Computed values

The reaction Si-O + HF → Si-F + H-O of one molecule with one Si-O bond in glassy Al2SiO5 (local environment of one typical 1.7 Å bond: 4 O around the attacked Si, 2 Si and 1 Al around the leaving O, whose remaining bonds make 92° and 139° with that bond) was studied in transition-state theory on r²SCAN+rVV10 (remark: not checked against measurements; a learned potential made the glass; other bonds change too; may be several orders of magnitude too high; the search is unsure in glasses with a metal; includes a lasting rearrangement of the glass; no tunnelling or back reaction), where its log₁₀ k_eff (effective rate per bond in s⁻¹, equilibrium with 1 bar gas, 25 °C) equals -11.4.
Within a collision-limit estimate on r²SCAN-D4//PBE0-D3(BJ) with Lindemann falloff, the gas-phase reaction CH3NCCH2 → CH2CN + CH3 (remark: not checked against measurements) is found to have an upper bound on the rate constant as log10(k/s⁻¹), 300 °C, 100 Pa N2 of -2.6.